Computed values

monoclinic Mn3Cu2O8(100) slab (C2/m), terminated by Cu over 2 O, from the bulk band edges
functional: HSE06
ionization potential: 7.34 eV

trigonal Nb7LaO19(10-10) slab (P321), terminated by 2 O over O and 3 O
functional: r2SCAN
surface energy: 1.09 J/m2

monoclinic Sn4Zn2Ca3(010) slab (C2/m), terminated by Sn4Zn2Ca3 over Sn4Zn2Ca3
functional: r2SCAN
outer atoms move out from slab middle (Zn): -0.15 Å
outer atoms move out from slab middle (Sn): 0.23 Å

monoclinic Ca2P2S6 (P21/c), sulfur vacancy defect, site 4e at 0.27 0.69 0.95
functional: r2SCAN with HSE06 band edges
remark: further charges may be stable
emission width at 300 K (electron capture at charge +1): 0.55 eV